Simulation summary

With SevenNet-l3i5 (machine-learned potential), we obtain for Ta4Mo (R-3m, #166) an enthalpy of formation of -0.06 eV/atom.
With PBEsol, we obtain for NaGaSe2 (I-42d, #122) a c44 of 16.46 GPa.